At the an independent-particle absorption spectrum (r2SCAN, shifted to HSE06's gap) level, tetragonal CuGaSnSe4 (space group I-4, #82) shows an independent-particle birefringence Δn in the long-wavelength limit of 0.017, a spread in the absorption edge across light polarizations of 0.04 eV, a static refractive index in the independent-particle approximation of 2.88, an electronic contribution to the relative permittivity at the independent-particle level of 8.28 and a theoretical energy of the absorption threshold above the fundamental gap of 0.05 eV.
According to Boltzmann equation in r2SCAN+U, CaMg6MnO8 (space group P4/mmm) (remark: without scattering by spins) has a r2SCAN+U Boltzmann-transport phonon thermal conductivity anisotropy factor (highest/lowest direction) at room temperature of 1.03, a lowest directional κL at room temperature (r2SCAN+U, phonon BTE) of 13.99 W/m-K, a directionally averaged κL at room temperature (BTE, r2SCAN+U) of 14.31 W/m-K and a κl,avg at room temperature and grain size d = 20 nm from r²SCAN+U of 4.96 W/m-K.
At the DFT-r2SCAN level, a (11-20)-oriented surface of trigonal Ba5Cr5O14 (space group P-3m1, #164) shows an electron work function of 3.68 eV.
According to DFT-r2SCAN, delafossite silver cobaltite (space group R-3m, #166) (no spin) has an enthalpy of formation of -1.00 eV/atom.
According to DFT-r2SCAN, tetragonal KRh2P2 (space group I4/mmm, #139) has an enthalpy of formation of -0.85 eV/atom.
At the strained cells' stresses (r2SCAN+rVV10) level, monoclinic Cd2ZnTe3 (space group Cc, #9) shows a longitudinal modulus used as AMSET input of 68 GPa.
At the Boltzmann equation in r2SCAN+rVV10 level, tetragonal Li2HgSnTe4 (space group I-42m, #121) shows a proportion of κL due to wave-like phonon tunnelling at room temperature (Boltzmann equation, r2SCAN) of 4.18 %, a κL anisotropy (max/min) at room temperature from the r²SCAN phonon BTE of 1.65, a lowest directional κL at room temperature (r2SCAN, phonon BTE) of 0.98 W/m-K, a mean relative spectral width of the phonon modes at room temperature from Boltzmann transport theory at the r²SCAN level of 3.44 % and a directionally averaged lattice thermal conductivity κL at room temperature from the r2SCAN phonon BTE of 1.41 W/m-K.
At the r2SCAN+U level, Li4V3OF11 (space group P1) (remark: without scattering by spins) shows a lattice thermal conductivity along the a axis at room temperature from the Boltzmann transport equation with r2SCAN+U of 2.15 W/m-K, a lattice contribution to the thermal conductivity along b at room temperature (Peierls–Boltzmann equation, r2SCAN with a Hubbard U correction) of 2.32 W/m-K, a c-axis lattice thermal conductivity at room temperature from the Boltzmann transport equation with r2SCAN+U of 1.78 W/m-K, a phonon thermal conductivity κph in the direction where it is highest, from the Boltzmann equation with r2SCAN+U at room temperature of 2.35 W/m-K and an average κL at room temperature without isotope scattering (r2SCAN+U, phonon BTE) of 2.11 W/m-K.
According to DD-RSH-CAM with spin-orbit coupling, WS2 (space group P63/mmc) has a theoretical Eg of 1.25 eV. Measurements on WS2 (P63/mmc) find a band gap of 1.35 eV (indirect, bulk).
According to HSE06+D3, trigonal FeHfCl6 (space group P-31c, #163) has a theoretical Eg of 3.72 eV.
According to DFT-r2SCAN, tetragonal HfZrC2 (space group P4/mmm, #123) has a transport spin polarisation Pt (negative for minority spin) of 0.00 %, a minimum plasma frequency over all directions of 3.15 eV, a free-carrier plasma frequency along the direction where it is highest of 3.32 eV, a ρλ product of 32.4 10⁻¹⁶ Ω m², a ρλ figure of merit along the optimum axis of 29.1 10⁻¹⁶ Ω m² and a ρλ along the worst axis of 34.3 10⁻¹⁶ Ω m².
At the DFT-r2SCAN level, tetragonal CaCu4P2 (space group P42/mnm, #136) shows a volume per atom of 14.2 Å³/atom.